| Compound | Space group | System | observed | Theory | Computed smallest valence-to-conduction band gap at the same k-point [eV] |
|---|---|---|---|---|---|
| Pb4ZnS4Se | Cm | - | - | GLLB-SC | 2.076 |
| 2H-tungsten(IV) selenide | P63/mmc | - | smallest direct gap = 1.71 eV (2H, 77 K, A exciton transition energy, exciton binding not added) | DFT-HSE06 | 1.872 |
| indium gallium sulfide (InGaS2) | P-6m2 | under biaxial strain of -1% in the (0001) plane | - | PBE+rVV10L | 1.190 |
| Ga3SeS2 | C2/m | under biaxial strain of +0.8% in the (010) plane | - | PBE+D3(BJ) | 1.201 |